[RPBE] Y6Zn23 (Fm-3m) (remark: −2.47 eV on another face): energy of adsorption of OH (GGA-RPBE) = -2.20 eV
[RPBE] stannite CdCu2GeTe4, (102) facet (remark: relaxed again to a volume 9% larger than its try's): energy of adsorption of OH (GGA-RPBE) = -0.32 eV, energy of adsorption of CO (GGA-RPBE) = -0.44 eV, ΔE_OH* − ΔE_CO* calculated with RPBE = 0.13 eV
[RPBE] ZnZr2 (I4/mmm) (remark: −1.66 eV on another face): energy of adsorption of OH (GGA-RPBE) = -1.966 eV
[RPBE] B4MoNbW2 (Amm2), (211) facet, slab: large: energy of adsorption of OH (GGA-RPBE) = -0.80 eV, energy of adsorption of N2 (GGA-RPBE) = -0.51 eV, ΔE_OH* − ΔE_N2* calculated with RPBE = -0.29 eV
[RPBE] NaSr2 (C2/m), slab: large: energy of adsorption of OH (GGA-RPBE) = -2.12 eV
[RPBE] Ga5Ir6Mg (Cmmm): energy of adsorption of OH (GGA-RPBE) = -0.06 eV, energy of adsorption of OOH (GGA-RPBE) = 3.29 eV, ΔE_OH* − ΔE_OOH* calculated with RPBE = -3.347 eV
[RPBE] GdNiO3 (Pnma), (121) facet: energy of adsorption of OH (GGA-RPBE) = 0.42 eV
[RPBE] Cu8Li3 (P-1) (remark: −1.34 eV and −0.86 eV on other faces): energy of adsorption of OH (GGA-RPBE) = -0.55 eV
[RPBE] CuSr2Zn2 (Cmcm), (010) facet (remark: relaxed again to a volume 10% larger than its try's): energy of adsorption of OH (GGA-RPBE) = -1.57 eV
[RPBE] Cu4Ge2Tm (P42/mnm) (remark: −1.39 eV on another face): energy of adsorption of OH (GGA-RPBE) = -0.97 eV
[RPBE] Mn3ReO6 (Pc), (010) surface: energy of adsorption of OH (GGA-RPBE) = -0.87 eV, energy of adsorption of OOH (GGA-RPBE) = 2.58 eV, ΔE_OH* − ΔE_OOH* calculated with RPBE = -3.446 eV
[RPBE] RuIrO4 (Cmmm), (010) surface: energy of adsorption of OH (GGA-RPBE) = 0.15 eV, energy of adsorption of OOH (GGA-RPBE) = 3.09 eV, ΔE_OH* − ΔE_OOH* calculated with RPBE = -2.936 eV
[RPBE] CaCo2Si2 (I4/mmm), (001) facet: energy of adsorption of OH (GGA-RPBE) = -1.24 eV, chlorine adsorption energy calculated with the RPBE functional = -2.14 eV, RPBE adsorption energy of Cl relative to that of OH = -0.901 eV
[RPBE] Ca2Pd3 (Immm), (100) facet: energy of adsorption of OH (GGA-RPBE) = -1.32 eV
[RPBE] RhSiTa (Pnma), slab: large: energy of adsorption of OH (GGA-RPBE) = -1.27 eV
[RPBE] InTe (P63/mmc), (0001) surface, slab: large: energy of adsorption of OH (GGA-RPBE) = 1.82 eV, energy of adsorption of OOH (GGA-RPBE) = 4.81 eV, ΔE_OH* − ΔE_OOH* calculated with RPBE = -2.991 eV